Computed values

Formula & Symmetry & Functional & Wannier exciton Bohr radius a$_X$ [Å] & Excitonic binding energy E$_B$ from the Mott–Wannier model [eV] \\
\hline
Al4C3 & Fd-3m & the Wannier-Mott model (on r2SCAN's masses and permittivity) & 28.2 & 0.033 \\
NaMgAs & P4/nmm & the Wannier-Mott model (on r2SCAN's masses and permittivity) & 30.8 & 0.035 \\